Computed values

When NaBVO4 in I-4, no. 82 is calculated with LDA, the net spin moment is 0.1 μ_B/atom.
We ran rigid-ion Morse (force field) on strontium orthogermanate (Sr2GeO4) in P21/m, no. 11 (under 4 GPa) and found that its volume is 15 Å3/atom.